Compound; Symmetry; Theory; Result
La4Sb2AsS; P2/m; r2SCAN+rVV10; "mean Bader basin volume (La) 23.7 Å³; mean Bader basin volume (Sb) 42.5 Å³; mean Bader basin volume (As) 36.1 Å³; mean Bader basin volume (S) 31.7 Å³"
Rb2PbNb2O7; Imm2; r2SCAN; "mean Bader basin volume (Rb) 24.6 Å³; mean Bader basin volume (Pb) 19.8 Å³; mean Bader basin volume (Nb) 9.3 Å³; mean Bader basin volume (O) 14.1 Å³"
Ru3Ir5; #119; r2SCAN; "mean Bader basin volume (Ru) 12.7 Å³; mean Bader basin volume (Ir) 14.7 Å³"
C34H8Cu4F20; #2; r2SCAN+rVV10; "mean Bader basin volume (Cu) 16.8 Å³; mean Bader basin volume (C) 8.6 Å³; mean Bader basin volume (H) 6.5 Å³; mean Bader basin volume (F) 15.3 Å³"
CaNiRhAs2; #119; r2SCAN; "mean Bader basin volume (Ca) 13.5 Å³; mean Bader basin volume (Ni) 13.6 Å³; mean Bader basin volume (Rh) 18.8 Å³; mean Bader basin volume (As) 20.5 Å³"
MgZrAu2; #225; r2SCAN; "mean Bader basin volume (Mg) 5.8 Å³; mean Bader basin volume (Zr) 14.0 Å³; mean Bader basin volume (Au) 27.5 Å³"
Cr6GaSi; #200; r2SCAN; "mean Bader basin volume (Cr) 11.5 Å³; mean Bader basin volume (Ga) 14.7 Å³; mean Bader basin volume (Si) 15.7 Å³"
Ti3MnRu4; P4/mmm; r2SCAN; "mean Bader basin volume (Ti) 9.0 Å³; mean Bader basin volume (Mn) 10.9 Å³; mean Bader basin volume (Ru) 19.1 Å³"
CePa9O20; #2; r2SCAN; "mean Bader basin volume (Ce) 16.8 Å³; mean Bader basin volume (Pa) 16.3 Å³; mean Bader basin volume (O) 12.4 Å³"
RbLuZnS3; #63; r2SCAN+rVV10; "mean Bader basin volume (Rb) 27.1 Å³; mean Bader basin volume (Lu) 13.5 Å³; mean Bader basin volume (Zn) 12.5 Å³; mean Bader basin volume (S) 31.0 Å³"
CaIrZnAl; Amm2; r2SCAN; "mean Bader basin volume (Ca) 14.3 Å³; mean Bader basin volume (Ir) 33.3 Å³; mean Bader basin volume (Zn) 18.8 Å³; mean Bader basin volume (Al) 12.0 Å³"
TlNpSn2Cl8; #2; r2SCAN+U; "mean Bader basin volume (Tl) 33.5 Å³; mean Bader basin volume (Np) 21.5 Å³; mean Bader basin volume (Sn) 25.9 Å³; mean Bader basin volume (Cl) 34.0 Å³"
Zr4CoCuP2; #6; r2SCAN; "mean Bader basin volume (Zr) 14.8 Å³; mean Bader basin volume (Co) 17.8 Å³; mean Bader basin volume (Cu) 17.7 Å³; mean Bader basin volume (P) 20.3 Å³"
V3Fe4Zn; #166; r2SCAN; "mean Bader basin volume (V) 10.6 Å³; mean Bader basin volume (Fe) 14.0 Å³; mean Bader basin volume (Zn) 13.0 Å³"
TaPtCu; Imm2; r2SCAN; "mean Bader basin volume (Ta) 13.3 Å³; mean Bader basin volume (Pt) 18.9 Å³; mean Bader basin volume (Cu) 12.1 Å³"
Ag3TaBr2Cl6; #12; r2SCAN+rVV10; "mean Bader basin volume (Ag) 20.9 Å³; mean Bader basin volume (Ta) 10.9 Å³; mean Bader basin volume (Br) 34.4 Å³; mean Bader basin volume (Cl) 27.1 Å³"